gas-phase reaction [Ge(NH2)2]2 → 2 Ge(NH2)2 by a collision-limit estimate on PBE0-D3(BJ) (remark: not checked against measurements) => log10 of an upper bound on the high-pressure rate constant in s⁻¹ at 200 °C 10.1, log10 of an upper bound on the high-pressure rate constant in s⁻¹ at 300 °C 11.7, log10 of an upper bound on the high-pressure rate constant in s⁻¹ at 400 °C 12.8
4H-SiC in P63mc, interstitial Mn, 4H polytype, charge +1, no free-carrier scattering, 1e20 defects/cm³ by HSE06 (partly with r2SCAN force constants) + T-matrix and Boltzmann transport (remark: the same calculation in r2SCAN missed its lab check on dopants that give free carriers; the defect's scattering is probably a little low) => κL (⊥ c, 300 K) 246 W/(m·K), κph(300 K) along c 212 W/(m·K)
C-doped puckered GeSe monolayer, C on the Se sublattice, free-standing by DFT-HSE06 (remark: such sites, shapes and spins missed their lab check) => total spin magnetization for charge state 0 0.0 Bohr magnetons, shortest C–Ge bond length, charge state 0 1.80 Å, Bader charge of the C atom in charge state 0 -1.36 e, total spin magnetization for charge state -1 1 Bohr magnetons, shortest C–Ge bond length, charge state -1 1.92 Å, Bader charge of the C atom in charge state -1 -1.40 e
gaseous TiF4(OMe2), name: (dimethyl ether)tetrafluorotitanium by B2GP-PLYP-D3(BJ)//ωB97X-D3(BJ) (remark: not checked against measurements) => vertical IE 11.57 eV, adiabatic ionization energy (cation is a weakly bound complex of fragments) 10.27 eV, EA_vert 0.25 eV, EA_adiab 1.21 eV, vertical detachment energy of the anion 2.15 eV
polar orthorhombic (Pca21) HfO2, clamped to the polar phase's (011) plane at +2% biaxial strain, in its own lowest orientation by DFT (LDA) (remark: not checked against measurements) => energy above the polar Pca2_1 film 0.0 meV per formula unit
gaseous MoO2(Me-amd), name: (N,N'-dimethylacetamidinato)dioxomolybdenum by ωB97M-V//ωB97X-D3(BJ) (remark: not checked against measurements) => vertical IE 7.78 eV, adiabatic IE 7.39 eV, EA_vert 0.73 eV, EA_adiab 1.11 eV, vertical detachment energy of the anion 1.41 eV
tetragonal SrTiO3, hydrogen–vacancy complex (H_i–Va_Sr), charge 0, spin 1/2, about C1 symmetry, nucleus: O with 2 Ti at 1.88 to 2.09 Å and 2 Sr at 2.67 to 2.68 Å, 2.66 Å from the atom with the most spin by DFT-HSE06 (remark: this charge is never the stable one; some of the distortion may be the host's own) => ¹⁷O principal hyperfine coupling constant (smallest in magnitude) 1.98 MHz, ¹⁷O principal hyperfine coupling constant (middle by magnitude) 2.21 MHz, ¹⁷O A-tensor eigenvalue of largest magnitude -33.9 MHz, A_iso^core(¹⁷O) 10.4 MHz
N on O's site in amorphous In-Ga-Zn oxide (In:Ga:Zn = 5:1:3), charge 0, with N bonded to Ga at 1.96 Å, Zn at 2.03 Å, In at 2.27 Å, In at 2.31 Å by DFT-r2SCAN (remark: a learned potential made the glass) => QTAIM charge of that N atom -1.29 e